Simulation summary

* β-gallium sesquioxide (C2/m), C_{O}-Hᵢ, charge 0, spin 1/2, on the O site with 3 Ga at a mean 1.91 Å, about Cs symmetry, nucleus: C with 1 H at 1.08 Å and 3 Ga at 1.91 to 2.09 Å, part of the defect and with the most spin: HSE06 (remark: this charge is never the stable one) carbon-13 contact hyperfine coupling 39.6 MHz, axial component b of the carbon-13 hyperfine tensor (A∥ = a + 2b) 60.8 MHz, Voronoi spin population of the atom 0.618 electrons, integrated s spin density inside the atomic PAW sphere 0.017 electrons, integrated p spin density inside the atomic PAW sphere 0.339 electrons
* adsorbed CCHCO on Ir(111): rev-vdW-DF2 smallest bond length between C of the adsorbate and Ir of the surface 1.98 angstrom, maximum C–C bond distance in the adsorbate 1.51 angstrom, internal C-H bond length of the adsorbate 1.09 angstrom, internal C-O bond length of the adsorbate 1.20 angstrom
* an isolated pair of neutral La and Ta atoms, lowest electronic state found: scalar-relativistic r2SCAN HOMO eigenvalue at an interatomic distance of 0.4 Å -3.75 eV, HOMO eigenvalue at an interatomic distance of 0.45 Å -5.05 eV, HOMO eigenvalue at an interatomic distance of 0.5 Å -4.98 eV, HOMO eigenvalue at an interatomic distance of 0.6 Å -2.17 eV, HOMO eigenvalue at an interatomic distance of 0.7 Å -3.39 eV, HOMO eigenvalue at an interatomic distance of 0.8 Å -4.22 eV
* gaseous MgCp(SMe)⁺, doublet, cation of: (cyclopentadienyl)(methanethiolato)magnesium: ωB97X-D3(BJ) zero-point vibrational energy 3.349 eV
* wurtzite-structure Al₀.₇₅Sc₀.₂₅N containing 4.17 at.% calcium and 4.17 at.% zirconium relative to total cations, σ = 0, Al₃₂Sc₁₂Zr₂Ca₂N₄₈ SQS (one configuration), lowest path found for P reversal of 48 f.u., no constraint on the path: LDA (remark: not checked against measurements) energy barrier for polarization reversal 57.4 meV per formula unit
* gaseous AsMe2, name: dimethylarsenic: B2GP-PLYP-D3(BJ)//ωB97X-D3(BJ) (remark: not checked against measurements) ionisation energy (vertical) 7.94 eV, vertical electron affinity 0.50 eV, AEA 0.60 eV, VDE of the anion 0.60 eV
* TiO₂ (anatase, 8 f.u.) with Ti partially replaced by 1 Ga and 1 Ta, fully optimized lattice, most stable atomic arrangement found: HSE06 on r2SCAN+rVV10 geometries (remark: the same calculation in r2SCAN+rVV10 missed its lab check; these methods wrongly put other TiO2 phases below rutile) energy relative to rutile -79.0 meV per formula unit
* lone C atom on a substrate-free monolayer of hexagonal BN with one vacant N site, the relaxed defect's two sides differ, and one is called the upper, where it lands from below: rev-vdW-DF2 on r2SCAN+rVV10 geometries M_tot (spin) 1 μ_B
* bare molybdenum(110) versus amorphous HfO₂, OH coverage 6.7 nm⁻², initial uptake of MoO2Cl2 after the inhibitor pyridine (100 Pa; a full layer wherever it stays), precursor partial pressure 10 Pa: transition-state theory on rev-vdW-DF2//r2SCAN+rVV10 (no better than guessing on published processes) (remark: this method missed its lab check on sticking probabilities; first steps on ideal surfaces, not a film's selectivity; one patch of a glass that a learned potential made; this approach missed its lab check on selectivity; uptake on Mo(110) is rough) log10 of the uptake selectivity for Mo(110) over HfO₂ (ratio of rates) at 250 °C -2.4, log10 of the uptake selectivity for Mo(110) over HfO₂ (ratio of rates) at 400 °C -2.9, log10 of the uptake selectivity for Mo(110) over HfO₂ (ratio of rates) at 550 °C -2.8
* (101) face of alpha-cristobalite SiO₂ carrying 4.9 hydroxyls per square nanometre as single silanols, surface O atom (bonded to Si, and to Zn of the adsorbate; 0.3 Å below the adsorbate-free surface's top heavy atom) beside the adsorbed product of the step O-SiMe3* + ZnEt2 → O-ZnEt* + SiMe3Et (earlier: SiMe3(NMe2) binds at O-H and loses NMe2 as HNMe2), surface coverage 0.61 nm⁻²: r2SCAN ΔSCF on r2SCAN+rVV10 geometries (remark: its lab check passed, but had no case like this; the product may have lower forms) EB(O 1s) (adsorbate-free surface E_vac = 0, calibrated to one experimental line) 536.33 eV, O 1s binding energy shift relative to the substrate peak -1.64 eV, O 1s CLS in the initial-state approximation, relative to the substrate peak -1.21 eV, O 1s XPS shift due to final-state effects, measured from the substrate's own peak -0.43 eV
* SiH₂I₂ on Si(100)-(2×1) with each dimer atom capped by a single Cl, molecular adsorption, coverage 0.85 nm⁻²: rev-vdW-DF2//r2SCAN+rVV10 (remark: not checked against measurements; at best metastable, as a reacted form is lower in r2SCAN+rVV10) E_ads (negative for stable adsorption) -0.31 eV
* reaction TiCpCl3* → TiCl3* + (Cp)* on Si-terminated TiSi(210) (axes b < c < a): harmonic transition-state theory on RPBE//rev-vdW-DF2 (remark: DFT didn't follow the whole path) log10(kf/s⁻¹) at 200 °C 4.1, log10(kf/s⁻¹) at 300 °C 5.7, log10(kf/s⁻¹) at 400 °C 6.8, log10 of the backward rate constant in site⁻¹ s⁻¹ at 300 °C and unit coverages 2.7, log10 of the probability of reaction per surface impingement from the gas at 300 °C -10.8
* wurtzite Al₀.₈₃₃Lu₀.₁₆₇N, 180° domain wall, (101̄0) wall plane, IDB* zigzag inversion boundary, a single random decoration of 216 lattice sites: LDA on r2SCAN+rVV10 geometries (remark: not checked against measurements) wall energy 207 mJ/m², mean energy barrier for one-step propagation of a planar domain wall 466 mJ/m²
* CCN adsorbed on Al-terminated theta-CuAl₂(001): optB88-vdW//rev-vdW-DF2 (remark: the same calculation in rev-vdW-DF2 missed its lab check) E_form (ref. CH₄(g), NH₃(g), H₂(g)) 2.89 eV
* In-Ga-Zn oxide (amorphous, 1:3:2 metal atomic ratio), Ga atom (bonded to 4 O; 3.78 Å from the defect) at an O vacancy holding one H (charge +1; as H on metal; the missing O was bonded to 1 In, 1 Ga and 1 Zn; nearest metals Zn at 1.8 Å, In at 2.2 Å, Ga at 2.7 Å, Zn at 3.3 Å and Zn at 3.7 Å): LAK on r2SCAN geometries (remark: such values missed their lab check; a learned potential made the glass) ⁷¹Ga quadrupolar coupling constant C_Q -9.6 MHz
* hydroxylated wurtzite ZnO(0001) with 5.6 bridging OH per nm², after adsorbing 0.9 HF per nm², in-plane supercell area: 1.08 nm2: r2SCAN+rVV10 (remark: a rebuilt layer, which a real surface needn't reach; from a provisional projection; the polar slab has an unscreened field) F-Zn ICOHP (avg.), added F attached to 3 Zn -0.97 eV, ICOBI-derived mean bond order of F–Zn bonds formed by added F having 3 Zn in the first coordination shell 0.12
* the gas-phase reaction SiCl3 → SiCl2 + Cl: ωB97M(2)//PBE0-D3(BJ) bond dissociation enthalpy, ΔH_298 267.9 kJ mol⁻¹
* the reaction N2H4* + Cl* → NH2NH* + HCl* on Mo(110) precovered with 8.9 Cl per nm², 1.12 nm² cell: rev-vdW-DF2 (remark: this method missed its lab check on clean surfaces' barriers; the barrier may be too high, as the path starts above the reactants' lowest state; the layer rearranges into a higher form than its reference, and a lower one may exist; it binds differently on the clean surface; the clean surface's value is doubtful) transition-state energy relative to that on the clean surface, both referenced to the gas phase 1.53 eV
* pristine tungsten (110) substrate, surface W atom (bonded to 10 W, and to N of the adsorbate; level with the adsorbate-free surface's top heavy atom) beside reacted trisilylamine (split into H8NSi3 (on W) and H (on W)), surface coverage 0.88 nm⁻²: PBEsol ΔSCF on r2SCAN+rVV10 geometries (remark: its lab check passed, but had no case like this; other products may be lower) EB(W 4f7/2) (EF = 0, calibrated to one experimental line) 31.32 eV, W 4f7/2 binding energy shift relative to the substrate peak -0.07 eV
* amorphous In-Ga oxide (In:Ga = 1:2), Ga atom (bonded to 5 O; 3.31 Å from the defect) at an O vacancy holding one H (charge +1; as H on metal; the missing O was bonded to 1 In and 3 Ga; nearest metals Ga at 2.1 Å, Ga at 2.1 Å, In at 2.2 Å, Ga at 2.4 Å and Ga at 3.2 Å): r2SCAN (remark: such values missed their lab check; a learned potential made the glass; the sign means little, as η is near 1) ⁷¹Ga quadrupolar coupling constant C_Q 15.2 MHz, quadrupole asymmetry parameter η 0.95
* magnesium monoxide, Cᵢ, most stable configuration on the diffusion path: PBEsol (remark: not checked against measurements) principal value of the isotropic elastic dipole tensor, P, for q = +4 and EF = E_VBM (positive = expansive) 27.3 eV
* amorphous oxide of Ga and Zn in the atomic ratio 2:1, O atom (neighbours Ga at 1.81 Å (which has 4 O), Ga at 1.90 Å (4 O), Ga at 2.14 Å (5 O); 2.38 Å from the defect) at an O vacancy (charge +1; the missing O was bonded to 2 Ga and 1 Zn; nearest metals Zn at 1.6 Å, Ga at 1.7 Å, Ga at 3.1 Å, Ga at 3.3 Å and Ga at 3.3 Å): HSE06 on r2SCAN geometries (remark: not checked against measurements; a learned potential made the glass; this form is never the stable one in HSE06) ¹⁷O Fermi contact term -47.5 MHz, principal ¹⁷O hyperfine coupling constant of smallest magnitude -34.6 MHz, ¹⁷O hyperfine coupling Ayy (intermediate-magnitude principal value) -34.8 MHz, principal ¹⁷O hyperfine coupling constant of largest magnitude -73.1 MHz
* In-Ga-Zn oxide (amorphous, 5:1:3 metal atomic ratio), In atom (bonded to 6 O at 2.02 to 2.28 Å), quenched, defect-free, sample ID 1: r2SCAN with semicore states (remark: such values missed their lab check, which had only other elements; a learned potential made the glass; the sign means little, as η is near 1) C_Q(¹¹⁵In) 160 MHz
* cyclo[CCHCHCHCH]* → CHCHCHCHC* on Ru(0001): harmonic transition-state theory on rev-vdW-DF2 (remark: this method missed its lab check on barriers) log10(kf/s⁻¹) at 200 °C 7.0, log10(kf/s⁻¹) at 300 °C 8.0, log10(kf/s⁻¹) at 400 °C 8.8, log₁₀ of the backward rate constant kb (s⁻¹) at 300 °C 0.2